formula & symmetry & theory & excess of the least direct gap over the band gap by DD-r2SCANH [eV] \\
\hline
MgCu$_2$AlSi$_3$AsP$_8$ & P-4, No. 81 & DD-r²SCANH with spin-orbit coupling & 0.00 \\
K$_{12}$Hg$_2$BiTe$_5$ & R3m, No. 160 & DD-r²SCANH with spin-orbit coupling & 0.00 \\
SrCa2Al2N4 & C2 & DD-r²SCANH with spin-orbit coupling & 0.00 \\
Tl$_2$CdO$_2$ & P-3m1, No. 164 & DD-r²SCANH with spin-orbit coupling & 0.80 \\
TlGeCl$_3$ & Pna2$_1$, No. 33 & DD-r²SCANH with spin-orbit coupling & 0.06 \\
Al$_2$SF$_4$ & P4$_2$/n, No. 86 & DD-r²SCANH & 0.00 \\
BaSr3N2Br2 & R-3m & DD-r²SCANH with spin-orbit coupling & 0.00 \\
Na$_3$HI$_2$ & C2/c, No. 15 & DD-r²SCANH with spin-orbit coupling & 0.10 \\
MoTe2OF5 & P-1 & DD-r²SCANH with spin-orbit coupling & 0.00 \\
InPO4 & I41/amd & DD-r²SCANH with spin-orbit coupling & 0.00 \\
Be$_2$PoTe & Pna2$_1$, No. 33 & DD-r²SCANH with spin-orbit coupling & 0.03 \\
ZnGaSbTe & Pmn2$_1$, No. 31 & DD-r²SCANH with spin-orbit coupling & 0.00 \\
Zn$_2$Be$_3$Te$_5$ & Cmc2$_1$, No. 36 & DD-r²SCANH with spin-orbit coupling & 0.12 \\
La2WO6 & Ccce & DD-r²SCANH with spin-orbit coupling & 0.14 \\
YScS3 & Pnma & DD-r²SCANH with spin-orbit coupling & 0.17 \\
HgBe$_2$Se$_3$ & Cc, No. 9 & DD-r²SCANH with spin-orbit coupling & 0.00 \\